surface reaction CH3OH_ads → CH2OH_ads + H_ads on Ru(10-15) with 8.9 × 10¹⁴ cm⁻² of preadsorbed O, slab area 1.35 × 10⁻¹⁴ cm² per cell / rev-vdW-DF2 (remark: not checked against measurements; the search may have missed a lower arrangement of the layer) / reaction energy at infinite separation of the adsorbed species 0.52 eV
elementary step *SiBr3I → *SiBr3 + *I on tetragonal-phase MoSi2(110) with mixed Mo/Si termination / rev-vdW-DF2 (remark: not checked against measurements) / reaction energy at infinite separation of the adsorbed species -0.59 eV
reaction AlCpI2* → AlCpI* + I* on Al-terminated D023-ZrAl3(110) / r²SCAN+rVV10//rev-vdW-DF2 (remark: this method puts whole depositions too far uphill) / reaction energy at infinite separation of the adsorbed species -0.32 eV
amorphous SiBCN with 8% H (modelled as Si28B24N54C8H10), reaction B-C + HBr → B-Br + H-C of one molecule with one B-C bond, at one 1.61 Å bond picked for a low transition state and for a low product, with the attacked B bonded to 2 N and 1 C, and the leaving C to 4 B at angles of 109°, 111° and 118° to the bond / r²SCAN+rVV10 (remark: this method missed its lab check on reaction energies; the glass is a bond-switching model; this glass's gap and easiest reactions may be those of defects) / ΔE_rxn (vs. free molecule + empty glass, negative = favourable) -1.42 eV
Al(N(CH3)2)2(EtCp)(ads) → Al(N(CH3)2)2(ads) + EtCp(ads) on RuAl(110) with mixed Al/Ru termination / RPBE//rev-vdW-DF2 (remark: this method puts whole depositions too far uphill; an adsorbate's ring lies on the surface, and has nearly left its metal) / reaction energy at infinite separation of the adsorbed species -0.18 eV
loss of one H atom from adsorbed SiHF to the Ir(100) surface, leaving SiF* and H* / optB88-vdW//rev-vdW-DF2 (remark: not checked against measurements) / reaction energy at infinite separation of the adsorbed species -1.49 eV
Al(iPr-amd)(CH3)* → Al(CH3)* + iPr-amd* on Al-terminated NiAl(100), iPr-amd: N,N'-diisopropylacetamidinate / RPBE//rev-vdW-DF2 (remark: this method puts whole depositions too far uphill) / reaction energy at infinite separation of the adsorbed species -1.18 eV
SiH2I2* → SiHI2* + H* on Mo3Si(110), Si-terminated, 3.0 CO nm⁻² precoverage, slab area 1.35 × 10⁻¹⁴ cm² per cell / r²SCAN+rVV10//rev-vdW-DF2 (remark: not checked against measurements; it may split as it lands) / reaction energy at infinite separation of the adsorbed species -0.21 eV
a-HfO2 with 6.7 F/nm², etch step *HfF5 + *O + HF(g) + HF(g) → *HfF5-F + *O-H + HF(g) (HF splitting its H-F bond over HfF5 and O, with a second HF as the proton's relay), at a site where one Hf atom starts bonded to F at 1.89, F at 2.06, F at 2.09, F at 2.15, F at 2.16, O at 1.96 Å, 1.19 nm² cell / RPBE//r²SCAN+rVV10 (remark: not checked against measurements; an adsorbed atom ends beneath the surface; one patch of a glass that a learned potential made; one site of one small amorphous model; the surface is metastable, as it has a lower form) / reaction energy from the separated reactants to the separated products, at the best site found -0.21 eV
*Si3H8 + *I → *SiH3SiH2SiH2 + *HI on ScSi(010) (Sc/Si-terminated, cell axes c < a < b) / RPBE//rev-vdW-DF2 (remark: not checked against measurements; an adsorbate has partly split) / reaction energy at infinite separation of the adsorbed species 2.13 eV
the reaction C2H2* → 2 CH* on Al/Co-terminated CoAl(110) precovered with 7.7 Al(CH3) per nm², 0.91 nm² cell / r²SCAN+rVV10//rev-vdW-DF2 (remark: not checked against measurements; the energy of spin polarization is rev-vdW-DF2's; the slab's lower magnetic state isn't used) / reaction energy at infinite separation of the adsorbed species 0.49 eV
H-covered 4H-SiC(000-1), reaction Cl(g) + H* → HCl(g) (abstraction by a radical) at a surface C atom, 0.98 nm² cell / RPBE//r²SCAN+rVV10 (remark: not checked against measurements) / energy of the separated products relative to the separated reactants -0.25 eV
AlN(10-10) surface with one NH2 on every surface Al atom and one H on every surface N atom, etch step *NH + HCl(g) → Cl (held as an anion, near the surface but with no covalent bond to it) + *NH-H (HCl splitting its H-Cl bond), simulation box with 0.93 nm² in-plane area / RPBE//r²SCAN+rVV10 (remark: not checked against measurements; other bonds change too) / energy change on forming the product from the separated reactants -0.90 eV
bare (0001) surface of α-Al2O3, ligand transfer O* + COCl2 → O-COCl* + Cl*, which hands Cl to a top Al atom (originally bonded to 3 O), periodic surface cell, 1.37 nm² in area / HSE06-D3(BJ)//r²SCAN+rVV10 (remark: not checked against measurements; includes a rearrangement of the surface) / energy of the product relative to the separated reactants -2.44 eV
the reaction CH3C(CH3)CH3* → CH3C(CH2)CH3* + H* on Si-terminated tetragonal WSi2(112) precovered with 7.2 N per nm², 1.24 nm² cell / optB88-vdW//rev-vdW-DF2 (remark: not checked against measurements; the surface itself rearranges) / reaction energy at infinite separation of the adsorbed species 0.23 eV
Si3H8* → SiH3SiHSiH3* + H* on Si-precovered Co/Si-terminated CoSi(100) (13.7 Si/nm²), slab area 1.17 × 10⁻¹⁴ cm² per cell / rev-vdW-DF2 (remark: not checked against measurements) / reaction energy at infinite separation of the adsorbed species -1.09 eV